Calculated properties

| crystal | symmetry | functional | computed bandgap [eV] |
|---|---|---|---|
| K3Ag2Zr4F23 | P21/c | HSE06 | 3.15 |
| La3Cu4Ag2 | C2/m, no. 12 | r²SCAN | 0.00 |
| C6H8BrNO | P2_1/c, no. 14 | HSE06 | 4.77 |
| Ba3SbO6 | R-3, no. 148 | HSE06 | 0.51 |
| B8O | Cm, no. 8 | r²SCAN | 2.45 |
| C16H26N2S2 | P-1, no. 2 | HSE06 | 4.06 |
| Sc3ZrPt12 | P4/mmm, no. 123 | r²SCAN | 0.00 |
| Ba3Zn3(TeO6)(PO4)2 | P321 | HSE06 | 5.00 |